| formula | space group | theory | result |
|---|---|---|---|
| Ba3Mg2In9 | Immm | r²SCAN | cell volume per atom 29.2 Å³/atom |
| SrCuScTe2S | Cmcm | r²SCAN | compression modulus 53 GPa |
| CaMo2O7 | P21 | r²SCAN | density of states effective mass for electrons 13 m0; effective density of states in the conduction band at 300 K 1.2e+21 cm⁻³; energy of the next conduction band above the lowest one 0.00 eV; hole DOS effective mass 28 m0; valence band effective density of states Nv at 300 K 3.8e+21 cm⁻³; energy separation between the two highest valence bands 0.00 eV |
| Ca2Pt3Al4Si | P-4m2 | r²SCAN | cell volume per atom 18.6 Å³/atom |
| Ca5Al2Bi6 | Pbam | r2SCAN+rVV10 | plasma energy 1.73 eV; vF,rms 4.37 ×10⁵ m/s; product of resistivity and mean free path 76.9 ×10⁻¹⁶ Ω m²; minimum plasma energy ħω_p 0.92 eV; largest principal plasma frequency 2.16 eV; resistivity × MFP along the best axis 57.0 ×10⁻¹⁶ Ω m² |
| Ti4GaP | P4/mcc | r²SCAN | volume-specific absorption cross-section σ_abs/V of a small sphere in H₂O (400–700 nm) 17 μm²/μm³; volume-specific absorption cross-section σ_abs/V of a small sphere in H₂O (700–1350 nm) 4.8 μm²/μm³ |
| C5H5N6NaO | P21/c | r2SCAN+rVV10 | average electron effective mass 10.00 m0 |
| SrPt5Ga2 | Immm | r²SCAN | N(EF) with SOC 0.32 per eV per atom |